Compound  Case  Method  Remark  Substitutional-solute segregation energy to the CoSi2 fracture surface from bulk CoSi2 (negative for favorable segregation) [eV]
C on a Si site at the Si-terminated CoSi2(111)/bcc Ta(110) coincidence interface  A = 1.22 nm² per solute, coincidence lattice of 5:8 surface meshes, azimuthal rotation 24.7°, Ta strained by 0.5% and -1.5%  r²SCAN  not checked against measurements; an idealized interface, with no sites tried inside the Ta; the conductor would break within itself first  -1.07